HSE06+D3(BJ) run on GeBiTe3 in R-3, No. 148 finished: computed E_g (direct) = 0.645 eV, directionally averaged hole effective mass (harmonic mean) = 0.219 mₑ, arithmetic mean of the Voigt and Reuss shear moduli = 19.87 GPa, Young's modulus E in the Hill approximation = 49.43 GPa, stiffness matrix element C11 = 72.12 GPa, stiffness matrix element C12 = 19.16 GPa
GGA-PBEsol run on Mg4GaSn in P4/mmm, No. 123 (remark: without LO-TO splitting) finished: highest Γ-point phonon frequency = 245 cm-1
rVV10 run on Sn3Te5Se in R3 finished: stiffness matrix element C33 = 58.44 GPa, stiffness matrix element C44 = 6.10 GPa, Hill-averaged Poisson ratio = 0.406
HSE run on Zn3NCl2I in Pm, No. 6 finished: computed bandgap energy = 2.60 eV